Computed values

SrGaF [Cmcm] by DFT-r2SCAN => E_f -2.29 eV atom⁻¹
Mg2ThSiN4 [I-42m] by DFT-r2SCAN => E_f -1.30 eV atom⁻¹
BaZn₃V₂O₈(OH)₂ [#166] by DFT-r2SCAN => E_f -2.18 eV atom⁻¹
tetradymite-type Bi₂Te₂Se by rVV10 => E_f -0.29 eV atom⁻¹; vs experimental value: formation enthalpy = -112 kJ/mol
K2Na2BaSb2 [R-3m] by r²SCAN+rVV10 => E_f -0.77 eV atom⁻¹
PdAg2 [I4/mmm] by DFT-r2SCAN => E_f -0.06 eV atom⁻¹
YF3 [P63/m] by DFT-r2SCAN => E_f -4.47 eV atom⁻¹; vs experimental value: YF3 (Pnma): formation enthalpy = -1718.8 kJ/mol (298 K)
CsClF [Pbam] by r²SCAN+rVV10 => E_f -1.99 eV atom⁻¹
LaSbO₂I₂ [#8] by r²SCAN+rVV10 => E_f -2.03 eV atom⁻¹
TaMoTe [#129] by vdW-DF3-opt2 => E_f -0.08 eV atom⁻¹
Sc(IO3)(SeO3) [P3] by DFT-r2SCAN => E_f -1.44 eV atom⁻¹
CsBaSn₄ [#216] by DFT-r2SCAN => E_f -0.36 eV atom⁻¹
SiHF [#62] by r²SCAN+rVV10 => E_f -1.25 eV atom⁻¹
Sr₂ScAsO₆ [#87] by DFT-PBEsol => E_f -2.74 eV atom⁻¹
brannerite-type thorium titanate by DFT-r2SCAN => E_f -3.62 eV atom⁻¹; vs experimental value: formation enthalpy = -3095 kJ/mol (monoclinic (thorutite), 298 K)
SnSiO4 [Cmmm] by DFT-HSE06 => E_f -2.08 eV atom⁻¹